compound; space group; system; theory; remark; result
pristine TiN (100) facet; -; "Cl atom (in Cl2Si; bonded to Si, and to Ti of the surface; one of 2 alike) of the adsorbed product of the step SiCl3* → SiCl2* + Cl* (earlier: Si2Cl6 dissociates at its bond to SiCl3; SiCl3 = trichlorosilyl), coverage 0.86 per nm²"; r2SCAN on r2SCAN+rVV10 geometries; "the program warned about the relaxation's electronic state; the product may have lower forms"; "Bader charge of Cl (ground state) -0.75 e; Bader charge of Cl (with the core hole, counting its charge) -0.08 e; adsorbate's gain of Bader electrons with the core hole (which overstates the charge transfer) 0.60"
hydroxylated monoclinic HfO2(001), with 7.6 bridging OH per nm²; -; "Cl atom (in Cl5Si2; bonded to Si, and to Hf of the surface) of the adsorbed product of the step O-H* + Si2Cl6 → O-Si(SiCl3)Cl2* + HCl (SiCl3 = trichlorosilyl), coverage 0.95 per nm²"; r2SCAN on r2SCAN+rVV10 geometries; the product may have lower forms; "Bader charge of Cl (ground state) -0.73 e; Bader charge of Cl (with the core hole, counting its charge) -0.02 e; adsorbate's gain of Bader electrons with the core hole (which overstates the charge transfer) 0.14"
pristine hexagonal La₂O₃(0001); -; Cl atom (bonded to Mo) of intact adsorbed MoO2Cl2, coverage 0.83 per nm²; r2SCAN on r2SCAN+rVV10 geometries; -; Bader charge of Cl (ground state) -0.52 e
pristine GaAs (110) facet; -; Cl atom (bonded to Ga of the surface) of reacted Cl2 (split into Cl (on As) and Cl (on Ga)), coverage 0.74 per nm²; r2SCAN on r2SCAN+rVV10 geometries; other products may be lower; "Bader charge of Cl (ground state) -0.61 e; Bader charge of Cl (with the core hole, counting its charge) 0.07 e; adsorbate's gain of Bader electrons with the core hole (which overstates the charge transfer) 0.30"
clean Ir(111) surface; -; "Cl atom (bonded to W, and to Ir of the surface; Cl-W 2.78 Å, Cl-surface Ir 2.38 Å) of intact adsorbed WOCl4, coverage 0.98 per nm²"; r2SCAN on r2SCAN+rVV10 geometries; "partly dissociated, with a bond stretched by over 18%; at best metastable, as a reacted form is lower"; "Bader charge of Cl (ground state) -0.46 e; Bader charge of Cl (with the core hole, counting its charge) 0.01 e; adsorbate's gain of Bader electrons with the core hole (which overstates the charge transfer) 0.67"
Ni2Al3; P-3m1; Cl trapped at a vacancy of Al, the lowest of the inequivalent Al sites, Cl next to 3 Al and 1 Ni, host Ni displaced off the lattice sites; r2SCAN meta-GGA; -; "Bader charge of Cl -0.85 e; Bader volume of Cl 21.2 Å³"
hydroxylated bixbyite Y2O3(111), with 3.1 bridging OH per nm²; -; Cl atom (bonded to 3 Y of the surface) of reacted SiMe3Cl (split into C3H9Si (on O) and Cl (on Y)), coverage 0.52 per nm²; r2SCAN on r2SCAN+rVV10 geometries; other products may be lower; "Bader charge of Cl (ground state) -0.82 e; Bader charge of Cl (with the core hole, counting its charge) -0.02 e; adsorbate's gain of Bader electrons with the core hole (which overstates the charge transfer) 0.17"
clean c-TaN(100) with a distorted structure; -; "Cl atom (in Cl2In; bonded to In, and to Ta of the surface; one of 2 alike) of reacted InCl3 (split into Cl2In (on Ta) and Cl (on Ta)), coverage 0.65 per nm²"; r2SCAN on r2SCAN+rVV10 geometries; "the thin slab distorts; the surface is metastable, as it has a lower form; other products may be lower"; "Bader charge of Cl (ground state) -0.67 e; Bader charge of Cl (with the core hole, counting its charge) -0.03 e; adsorbate's gain of Bader electrons with the core hole (which overstates the charge transfer) 0.54"
clean Mo(110) surface; -; "Cl atom (bonded to 3 Mo of the surface; one of 4 alike) of reacted GeCl4 (split into Ge (on Mo) and 4 × Cl (on Mo)), coverage 0.89 per nm²"; r2SCAN on r2SCAN+rVV10 geometries; other products may be lower; "Bader charge of Cl (ground state) -0.64 e; Bader charge of Cl (with the core hole, counting its charge) -0.11 e; adsorbate's gain of Bader electrons with the core hole (which overstates the charge transfer) 0.53; range of the initial-state Cl 2p3/2 shifts over the like atoms (highest less lowest) 0.16 eV"
surface-hydroxylated (0001) α-Al₂O₃ (areal density of bridging OH = 15.3 nm⁻²); -; "Cl atom (in Cl3W; bonded to W; accepting an H bond from O; one of 3 alike) of the adsorbed product of the step O-H* + O-WCl4* → (O)2WCl3* + HCl (earlier: WCl5 binds at O-H and loses Cl as HCl), coverage 0.73 per nm²"; r2SCAN on r2SCAN+rVV10 geometries; "the product may have lower forms; less sure, as electrons probably drifted into a level that the hole pulls down"; "Bader charge of Cl (with the core hole, counting its charge) 0.05 e; adsorbate's gain of Bader electrons with the core hole (which overstates the charge transfer) 0.28"
pristine (-111) facet of m-ZrO₂; -; Cl atom (bonded to Si) of intact adsorbed SiHCl3, coverage 0.75 per nm²; r2SCAN on r2SCAN+rVV10 geometries; at best metastable, as a reacted form is lower; "Bader charge of Cl (ground state) -0.72 e; Bader charge of Cl (with the core hole, counting its charge) 0.03 e; adsorbate's gain of Bader electrons with the core hole (which overstates the charge transfer) 0.18"
clean Pt(111) surface; -; "Cl atom (in BCl2; bonded to B) of the adsorbed product of the step BCl3 → BCl2* + Cl*, coverage 0.94 per nm²"; r2SCAN on r2SCAN+rVV10 geometries; "the program warned about the relaxation's electronic state; the product may have lower forms"; "Bader charge of Cl (ground state) -0.67 e; Bader charge of Cl (with the core hole, counting its charge) -0.03 e; adsorbate's gain of Bader electrons with the core hole (which overstates the charge transfer) 0.66"
clean Ta(110) surface; -; Cl atom (bonded to 3 Ta of the surface) of the adsorbed product of the step BCl3 → BCl2* + Cl*, coverage 0.81 per nm²; r2SCAN on r2SCAN+rVV10 geometries; the product may have lower forms; "Bader charge of Cl (ground state) -0.71 e; Bader charge of Cl (with the core hole, counting its charge) -0.16 e; adsorbate's gain of Bader electrons with the core hole (which overstates the charge transfer) 0.49"
bare Cu(111); -; "Cl atom (bonded to C, and to Cu of the surface; one of 2 alike) of intact adsorbed CCl4, coverage 1.14 per nm²"; r2SCAN on r2SCAN+rVV10 geometries; at best metastable, as a reacted form is lower; "Bader charge of Cl (ground state) -0.16 e; Bader charge of Cl (with the core hole, counting its charge) 0.13 e; adsorbate's gain of Bader electrons with the core hole (which overstates the charge transfer) 0.87"
bare diamond(100), with symmetric dimers (2×1); -; Cl atom (bonded to Hf, and to C of the surface) of intact adsorbed HfCl4, coverage 0.99 per nm²; r2SCAN on r2SCAN+rVV10 geometries; a lower magnetic state wasn't used; "Bader charge of Cl (ground state) -0.30 e; Bader charge of Cl (with the core hole, counting its charge) 0.18 e; adsorbate's gain of Bader electrons with the core hole (which overstates the charge transfer) 0.39"
hexagonal zirconium boride (ZrB₂); #191; Cl bound to the B vacancy, Cl next to 3 B and 6 Zr; r2SCAN meta-GGA; -; "Bader charge of Cl -1.03 e; Bader volume of Cl 14.4 Å³"
β-Ga₂O₃(010), fluorinated to 2.9 nm⁻² terminal and 8.7 nm⁻² bridging F; -; Cl atom (bonded to 2 Ga of the surface) of reacted SiMe3Cl (split into C3H9Si (on F) and Cl (on Ga)), coverage 0.73 per nm²; r2SCAN on r2SCAN+rVV10 geometries; "the surface is metastable, as it has a lower form; other products may be lower"; "Bader charge of Cl (ground state) -0.53 e; Bader charge of Cl (with the core hole, counting its charge) 0.11 e; adsorbate's gain of Bader electrons with the core hole (which overstates the charge transfer) 0.34"
clean Ni(111) surface; -; Cl atom (bonded to 3 Ni of the surface) of reacted MoO2Cl2 (split into ClMoO2 (on Ni) and Cl (on Ni)), coverage 1.20 per nm²; r2SCAN on r2SCAN+rVV10 geometries; other products may be lower; "Bader charge of Cl (ground state) -0.49 e; Bader charge of Cl (with the core hole, counting its charge) -0.03 e; adsorbate's gain of Bader electrons with the core hole (which overstates the charge transfer) 0.61"
ZnO(10-10) (wurtzite, clean surface); -; Cl atom (bonded to 2 Zn of the surface) of reacted HCl (split into Cl (on Zn) and H (on O)), coverage 0.75 per nm²; r2SCAN on r2SCAN+rVV10 geometries; other products may be lower; "Bader charge of Cl (ground state) -0.62 e; Bader charge of Cl (with the core hole, counting its charge) 0.06 e; adsorbate's gain of Bader electrons with the core hole (which overstates the charge transfer) 0.31"
(0001) face of beta-Si₃N₄ bearing 6.0 NH₂ and 6.0 NH species per square nanometre; -; "Cl atom (in Cl4Si2; bonded to Si; one of 4 alike) of the adsorbed product of the step N-Si(SiCl3)Cl2* + H → N-Si(SiCl3)Cl* + HCl (earlier: Si2Cl6 binds at N-H and loses Cl as HCl; SiCl3 = trichlorosilyl), coverage 0.67 per nm²"; r2SCAN on r2SCAN+rVV10 geometries; the product may have lower forms; "Bader charge of Cl (ground state) -0.74 e; Bader charge of Cl (with the core hole, counting its charge) 0.01 e; adsorbate's gain of Bader electrons with the core hole (which overstates the charge transfer) 0.18; range of the initial-state Cl 2p3/2 shifts over the like atoms (highest less lowest) 0.33 eV"
clean Ge(100)-p(2×2) surface with asymmetric dimers; -; Cl atom (bonded to Ge of the surface) of the adsorbed product of the step ZrCl4 → ZrCl3* + Cl*, coverage 0.78 per nm²; r2SCAN on r2SCAN+rVV10 geometries; the product may have lower forms; "Bader charge of Cl (ground state) -0.56 e; Bader charge of Cl (with the core hole, counting its charge) 0.07 e; adsorbate's gain of Bader electrons with the core hole (which overstates the charge transfer) 0.30"
hydroxyl-covered anatase TiO₂(001) with a terminal OH density of 4.7 × 10¹⁴ cm⁻²; -; "Cl atom (bonded to Si; accepting an H bond from O) of intact adsorbed SiH2Cl2, coverage 0.78 per nm²"; r2SCAN on r2SCAN+rVV10 geometries; "the real surface's full reconstruction is left out; partly dissociated, with a bond stretched by over 18%"; "Bader charge of Cl (ground state) -0.75 e; Bader charge of Cl (with the core hole, counting its charge) 0.02 e; adsorbate's gain of Bader electrons with the core hole (which overstates the charge transfer) 0.19"
chlorine-passivated Si(100)-2×1 surface with a single Cl on every dimer atom; -; "surface Cl atom (bonded to Ti of the adsorbate; 0.8 Å below the adsorbate-free surface's top heavy atom) beside reacted Ti(OMe)4 (turned into C4H12ClO4Ti (with Cl from the slab, on Si)), coverage 0.85 per nm²"; r2SCAN on r2SCAN+rVV10 geometries; other products may be lower; "Bader charge of Cl (ground state) -0.67 e; Bader charge of Cl (with the core hole, counting its charge) -0.03 e"
0.5 ML O(3-fold hollow)/W(110)-(2×1); -; "Cl atom (in Cl3Ti; bonded to Ti, and to W of the surface) of the adsorbed product of the step TiCl4 → TiCl3* + Cl*, coverage 0.88 per nm²"; r2SCAN on r2SCAN+rVV10 geometries; the product may have lower forms; "Bader charge of Cl (ground state) -0.58 e; Bader charge of Cl (with the core hole, counting its charge) -0.03 e; adsorbate's gain of Bader electrons with the core hole (which overstates the charge transfer) 0.60"
(100)-oriented Si₀.₅Ge₀.₅ with a bare surface (tilted dimers, p(2×2) superstructure); -; "Cl atom (in ClH2Si; bonded to Si) of reacted SiH2Cl2 (split into ClH2Si (on Ge) and Cl (on Si)), coverage 0.82 per nm²"; r2SCAN on r2SCAN+rVV10 geometries; "one random arrangement of the alloy; other products may be lower"; "Bader charge of Cl (ground state) -0.77 e; Bader charge of Cl (with the core hole, counting its charge) -0.02 e; adsorbate's gain of Bader electrons with the core hole (which overstates the charge transfer) 0.36"